First-principles data

| Formula | Symmetry | Case | Functional | Remark | Result | measured |
|---|---|---|---|---|---|---|
| AlGaIn4Se3Te3 | - | sheet, +1.5% in-plane biaxial strain | DFT-r2SCAN | - | hole mass (harmonic mean over directions) 2.210 m_e; energy relative to the unstrained cell 3.565 meV/atom; mean in-plane stress, positive in tension 1.044 N/m | - |
| Al6As6GaP | Imm2 | shear strain of +3% between the [010] and [100] directions | DFT-PBE | - | hole mass (harmonic mean over directions) 0.237 m_e; energy relative to the unstrained cell 1.863 meV/atom; shear stress 0.857 GPa | - |
| ordered WS1.5Se0.5 | - | sheet, uniaxial strain εxx = +3%, x ∥ shortest lattice vector | GFN1-xTB (tight binding) | doubtful | hole mass (harmonic mean over directions) 1.151 m_e | - |
| ordered Mg0.25Cd0.75S0.5Se0.5 | Amm2 | biaxial ε∥ = +1.2%, (010) plane | revPBE+D3(BJ) | - | hole mass (harmonic mean over directions) 0.335 m_e | - |
| GeSi3O8 | Fmm2 | - | revPBE | doubtful | hole mass (harmonic mean over directions) 1.628 m_e | - |
| cubic GaP | - | - | DFT (LDA) | - | hole mass (harmonic mean over directions) 0.198 m_e | hole mass 0.6 m_e (cubic) |
| ordered Zr0.25Hf0.75O2 | Cm | - | DFT-PBE | doubtful | hole mass (harmonic mean over directions) 4.707 m_e | - |
| Ga3AlP3As | Cm | +1.5% biaxial strain in the (001) plane | PBE+D3(BJ) | - | hole mass (harmonic mean over directions) 0.197 m_e | - |
| ordered Ga4Sn0.5Ge0.5O8 | P-1 | biaxial ε∥ = -2%, (010) plane | SCAN | doubtful | hole mass (harmonic mean over directions) 3.161 m_e | - |
| ordered In0.625Al0.375N | C2/m | (010)-plane biaxial strain: +1%, cell clamped out of plane | DFT-PBEsol | - | hole mass (harmonic mean over directions) 0.684 m_e; energy relative to the unstrained cell 3.173 meV/atom; mean in-plane stress, positive in tension 4.764 GPa | - |
| carobbiite (FK) | - | at a pressure of 5 GPa | DFT-PBE | doubtful | hole mass (harmonic mean over directions) 2.429 m_e | - |
| Cs4O6TeW | P3 | shear strain of +6.75% between the [1-100] and [11-20] directions | DFT (LDA) | doubtful | hole mass (harmonic mean over directions) 1.250 m_e | - |
| wurtzite CdS | P63mc | +6.75% shear strain between [11-20] and [0001] | DFT (LDA) | - | hole mass (harmonic mean over directions) 0.296 m_e; energy relative to the unstrained cell 5.325 meV/atom; shear stress 1.060 GPa | unstrained CdS (wurtzite, P63mc): hole mass 0.8 m_e |
| β-Li3O4V | - | at a pressure of 6 GPa | DFT-PBEsol | doubtful | hole mass (harmonic mean over directions) 3.091 m_e | - |
| CdZrO3 | R3c | +1.5% uniaxial strain along [1-100] | DFT-PBE | - | hole mass (harmonic mean over directions) 2.403 m_e | - |
| low cristobalite (O2Si) | - | shear strain of +2.25% between the [110] and [001] directions | DFT-PBEsol | - | hole mass (harmonic mean over directions) 1.786 m_e; energy relative to the unstrained cell 1.681 meV/atom; shear stress 1.600 GPa | - |
| ordered AlP0.6As0.4 | R3m | - | DFT-r2SCAN | - | hole mass (harmonic mean over directions) 0.379 m_e | - |
| MgSn3O4 | Pm | - | PW91 | - | hole mass (harmonic mean over directions) 0.928 m_e | - |
| O10Ta3V | Pm | at a pressure of 9 GPa | WC | - | hole mass (harmonic mean over directions) 2.102 m_e | - |
| ordered ZnGe0.5Si0.5N2 | Pc | ε = -1.5% along [001], all other strain components zero | DFT-PBE | - | hole mass (harmonic mean over directions) 1.095 m_e; energy relative to the unstrained cell 2.557 meV/atom; uniaxial stress, positive in tension -4.734 GPa | - |
| F2H2InLi | R3m | - | mBJ | - | hole mass (harmonic mean over directions) 1.299 m_e | - |
| MnS | Cmc21 | - | DFT-PBEsol | doubtful | hole mass (harmonic mean over directions) 1.192 m_e | - |
| AlB5N6 | R32 | biaxial ε∥ = +1%, (0001) plane | revPBE+D3(BJ) | - | hole mass (harmonic mean over directions) 1.011 m_e | - |
| ordered SrHf0.5Zr0.5O3 | P4/mmm | at a pressure of 5 GPa | DFT-PBEsol | doubtful | hole mass (harmonic mean over directions) 1.211 m_e | - |